Simulation summary

(cyclopentadienyl)tris(dimethylamido)hafnium adsorbed on a full inhibitor layer of benzenethiol (bound by PhSH + OH* → C6H5S* + H2O; 4.2 per nm²), less one molecule per cell, on a-HfO2 with a surface OH coverage of 6.7 per nm² (supercell area 1.19 nm², p_gas = 10 Pa) was studied in transition-state theory on optB88-vdW//r2SCAN+rVV10 (remark: not checked against measurements; one patch of a glass that a learned potential made; with estimated vibrations), where its log10(θ) at adsorption-desorption equilibrium for the intact molecule, 250 °C, reactions ignored equals -4.8.

Within transition-state theory on optB88-vdW//r2SCAN+rVV10, Mo(CO)6 adsorbed on a full inhibitor layer of CF3COOH (bound by CF3COOH + OH* → C2O2F3* + H2O; 3.6 per nm²), less one molecule per cell, on a-Al2O3 with a surface OH coverage of 7.2 per nm² (supercell area 1.11 nm², p_gas = 10 Pa) (remark: not checked against measurements; one patch of a glass that a learned potential made; the slab has a lower form; with estimated vibrations) is found to have a log10(θ) at adsorption-desorption equilibrium for the intact molecule, 250 °C, reactions ignored of -1.8.